First-principles data

According to rev-vdW-DF2//r²SCAN+rVV10, the reaction MoCl5 → MoCl4* + Cl* on Co(0001), with a full layer of H in fcc hollows (0.84 nm² cell) (remark: not checked against measurements; a product has no bond to the surface, and might desorb) has a reaction energy with the products still adsorbed, referenced to the separated reactants of 0.15 eV.

At the r²SCAN+rVV10 level, the reaction [C4H7O2]* + Ru(tmm)(CO)3 → [C4H7O2]Ru(tmm)(CO)2* + CO (Ru(tmm)(CO)3 = tricarbonyl(trimethylenemethane)ruthenium) at a full inhibitor layer of butanoic acid (bound by nPrCOOH → C4H7O2* + ½ H2; 6.1 per nm²), less one molecule per cell, on clean copper (111) surface (1.48 nm² supercell) (remark: not checked against measurements) shows a reaction energy with the products still adsorbed, referenced to the separated reactants of 1.30 eV.

According to rev-vdW-DF2//r²SCAN+rVV10, the reaction O-H* + Hf(MeCp)2Me(OMe) → O-Hf(MeCp)2(OMe)* + CH4 (Hf(MeCp)2Me(OMe) = methoxo(methyl)bis(methylcyclopentadienyl)hafnium) on amorphous InGaZnO4 with 6.9 OH per nm² (1.16 nm² cell) (remark: not checked against measurements; one patch of a glass that a learned potential made; the slab has a lower form) has a reaction energy with the products still adsorbed, referenced to the separated reactants of -2.25 eV, an E(separated products) − E(separated reactants) of -2.22 eV and a byproduct desorption energy, E_des of 0.02 eV.

According to rev-vdW-DF2//r²SCAN+rVV10, the reaction Ru(C6H6)* + H2 → RuH(C6H6·H)* on hydroxylated monoclinic ZrO2(-111), with 4.5 bridging OH per nm², carrying the product of Ru(C6H6)(chd) → Ru(C6H6)* + chd (1.33 nm² cell) (remark: not checked against measurements; the path runs on past a lower product) has a reaction energy with the products still adsorbed, referenced to the separated reactants of 0.15 eV.

At the rev-vdW-DF2//r²SCAN+rVV10 level, the reaction MoCl5 → MoCl4* + Cl* at a full inhibitor layer of butanethiol (bound by BuSH → C4H9S* + ½ H2; 5.3 per nm²), less one molecule per cell, on W(110)-(2×1)-O (0.5 ML, threefold hollow sites) (1.70 nm² supercell) (remark: not checked against measurements; a product has no bond to the surface, and might desorb; the reference layer relaxed to a lower form) shows a reaction energy with the products still adsorbed, referenced to the separated reactants of -1.27 eV.

At the r²SCAN+rVV10 level, the reaction O-H* + Hf(NMe2)4 → O-Hf(NMe2)3* + HNMe2 (Hf(NMe2)4 = tetrakis(dimethylamido)hafnium) at a full inhibitor layer of (dimethylamino)trimethylsilane (bound by SiMe3(NMe2) + H* → SiC3H9* + C2H7N; 3.1 per nm²), less one molecule per cell, on hydroxylated m-HfO2(-111) (2.3 terminal OH/nm², 2.3 bridging OH/nm²) (1.31 nm² supercell) (remark: not checked against measurements; a surface atom is drawn up, over an unknown barrier; the reference layer relaxed to a lower form) shows a reaction energy with the products still adsorbed, referenced to the separated reactants of -0.46 eV.

At the rev-vdW-DF2//r²SCAN+rVV10 level, the reaction O-H* + Cu(dmap)2 → O-Cu(dmap)* + Hdmap (Cu(dmap)2 = bis(1-dimethylamino-2-propoxo)copper) on amorphous SiO2 with a methylated surface, used as a model of SiOCH, having 2.8 Si-CH3 and 1.4 OH per square nanometer (1.45 nm² supercell) (remark: not checked against measurements; one patch of a glass that a learned potential made; the slab may have a lower form) shows a reaction energy with the products still adsorbed, referenced to the separated reactants of -0.95 eV, an E(separated products) − E(separated reactants) of 0.00 eV and a byproduct desorption energy, E_des of 0.95 eV.

At the optB88-vdW//r²SCAN+rVV10 level, the reaction Mo(PhEt)2 → C16H19Mo* + H* (by C-H scission; Mo(PhEt)2 = bis(ethylbenzene)molybdenum) on OH-terminated wz-CoO(0001), 5.7 bridge-bonded OH per nm², a model for cobalt's native oxide (1.40 nm² supercell) (remark: not checked against measurements; this method nearly closes the oxide's gap) shows a reaction energy with the products still adsorbed, referenced to the separated reactants of 0.08 eV.

At the RPBE//r²SCAN+rVV10 level, the reaction Ru(EtCp)(dmpd) → Ru(EtCp)* + dmpd* (Ru(EtCp)(dmpd) = (2,4-dimethylpentadienyl)(ethylcyclopentadienyl)ruthenium) on bare TaN(100) (cubic, distorted) (1.54 nm² supercell) (remark: not checked against measurements; its electronic state is in doubt; the ideal slab's distortion is peculiar to this cell) shows a reaction energy with the products still adsorbed, referenced to the separated reactants of -0.28 eV.

At the rev-vdW-DF2//r²SCAN+rVV10 level, the reaction MoO2Cl2 → MoO2Cl* + Cl* at a full inhibitor layer of aniline (bound by aniline + OH* → C6H6N* + H2O; 4.9 per nm²) on hydroxylated wurtzite ZnO(0001), with 5.6 bridging OH per nm² (1.44 nm² cell) (remark: not checked against measurements; a surface atom is drawn up, over an unknown barrier; the polar slab has an unscreened field) shows a reaction energy with the products still adsorbed, referenced to the separated reactants of 0.68 eV.

According to optB88-vdW//r²SCAN+rVV10, the reaction O-H* + Hf(NMe2)4 → O-Hf(NMe2)3* + HNMe2 (Hf(NMe2)4 = tetrakis(dimethylamido)hafnium) at a full inhibitor layer of butylphosphonic acid (bound by BuPO3H2 + OH* → PC4H10O3* + H2O; 1.4 per nm²), less one molecule per cell, on model native oxide of W: a-WO3, 4.1 OH nm⁻² (1.46 nm² supercell) (remark: not checked against measurements; may be too low, as electrons probably enter the slab's coarsely sampled conduction band; one patch of a glass that a learned potential made) has a reaction energy with the products still adsorbed, referenced to the separated reactants of -2.63 eV and an E(separated products) − E(separated reactants) of -1.94 eV.

According to r²SCAN+rVV10, the reaction C8H10N* + H2O → PhNMe2 + OH* at a full inhibitor layer of N,N-dimethylaniline (bound by PhNMe2 → C8H10N* + ½ H2; 1.9 per nm²) on bare Ru(0001) (1.57 nm² cell) (remark: this method missed its lab check on layers' densities and losses) has a reaction energy with the products still adsorbed, referenced to the separated reactants of -0.67 eV, an E(separated products) − E(separated reactants) of 1.49 eV and a byproduct desorption energy, E_des of 2.16 eV.